Simulation summary

| Formula | Case | Method | Remark | Result |
|---|---|---|---|---|
| Ti substituting for Sc at the coincidence interface of Al3Sc(111) with Ti-terminated TiN(111) | one solute atom per 0.87 nm², matched at 1:4 surface cells, rotated by 0°, TiN strained by -3.4% and -3.4% | RPBE | the same calculation in r2SCAN missed its lab check; an idealized interface, with no sites tried inside the TiN; the conductor would break within itself first | Rice-Wang embrittlement energy per solute atom, signed negative for embrittlers and positive for cohesion enhancers, solute ending up on the Al3Sc fracture surface 0.07 eV |
| In at the bcc Mo Σ19 (116)[1-10] symmetric tilt boundary | 1 solute atom per 0.61 nm² | RPBE | only its sign in r2SCAN was checked against measurements | ΔW_sep per solute atom (Rice-Wang), as-cleaved solute site, negative for embrittlement -0.89 eV |